Computed values

| formula | space group | case | theory | lattice parameter along the a axis [angstrom] | lattice parameter c [angstrom] | avg. dopant–NN distance (6 neighbors) [angstrom] | volumetric strain based on volume per atom [%] |
|---|---|---|---|---|---|---|---|
| NaNbO3 | R3c | Pb substituting for Na, 1 in 8 | PBEsol | 5.537 | 13.64 | 2.641 | 1.219 |
| MAX-phase InNZr2 | - | C on the N site (C_{N}), 1 out of 8 | r2SCAN | 3.301 | 14.90 | 2.285 | 0.595 |